Crystal, Space group, Method, Real dielectric function ε_1(633 nm), ε″(633 nm)
tetragonal Pd-Zn-Al compound Pd6ZnAl, P4/mmm, DFT (r2SCAN), -2.8, 29
hexagonal Ba-Mn-Ga compound BaMn2Ga9, P6/mmm, DFT (r2SCAN), 1.4, 27
orthorhombic Ag-Zn compound Ag3Zn, Pmmn, DFT (r2SCAN), -23, 4.6
tetragonal titanium molybdenum boride (TiMo2B2), P4/mbm, DFT (r2SCAN), 6.3, 30
CoPd3, Pm-3m, DFT (r2SCAN), -13, 23
orthorhombic yttrium rhodium phosphide (YRh2P), Cmcm, DFT (r2SCAN), -1.5, 21
tetragonal Ta-Ni-Al compound Ta2Ni9Al, P4/mmm, DFT (r2SCAN), 6.4, 31
tetragonal palladium bismuth phosphide (Pd7BiP2), I4/mmm, DFT (r2SCAN), -3.6, 16
rhombohedral sodium platinum germanide (Na6PtGe2), R-3m, DFT (r2SCAN), -4.7, 6.2
cubic barium ruthenate, -, DFT (r2SCAN), 2.7, 1.4
orthorhombic Hf-Co-Al compound HfCoAl2, Cmcm, DFT (r2SCAN), 1.4, 23
rhombohedral copper arsenide (Cu6As), R-3m, DFT (r2SCAN), -3.8, 21
tetragonal lanthanum indium antimonide (LaIn2Sb), P4/mmm, r²SCAN+rVV10, -16, 16
Y2GeP, Cmcm, DFT (r2SCAN), 5.7, 11
monoclinic La4PdPTe2, P2/m, r²SCAN+rVV10, 7.6, 4.6
hexagonal lanthanum gold germanide (La2Au6Ge3), P-62m, DFT (r2SCAN), -2.3, 16